Simulation summary

At the harmonic transition-state theory on optB88-vdW//rev-vdW-DF2 level, the reaction Co(Me-amd)2* → Co(CH3NC(CH3)NCH2)(Me-amd)* + H* on Co/Si-terminated CoSi(100) precovered with 5.1 CH3 per nm² (1.56 nm² cell, Me-amd: N,N'-dimethylacetamidinate) (remark: the same calculation in rev-vdW-DF2 missed its lab check on clean surfaces' barriers; may be too fast, as any rise to the separated fragments isn't counted) shows a log10 of the forward rate constant in s⁻¹ (200 °C) of 0.9, a log10 of the forward rate constant in s⁻¹ (300 °C) of 3.0, a log10 of the forward rate constant in s⁻¹ (400 °C) of 4.4 and a log10 of the reaction probability per collision from the gas (300 °C, if the layer doesn't block it) of 0.0.